DFT results

Calculations on YIrH6 (space group R-3m) with r²SCAN yield an energy of formation of -0.45 eV per atom.

With r²SCAN, we obtain for Si16BC14N (space group Pmm2) an energy of formation of -0.30 eV per atom.